spinel ZnCr2O4 by r2SCAN+U -> shear modulus G 79 GPa, Young's modulus 209 GPa
MnAl3 in I4/mmm by r2SCAN meta-GGA -> shear modulus G 73 GPa, Young's modulus 168 GPa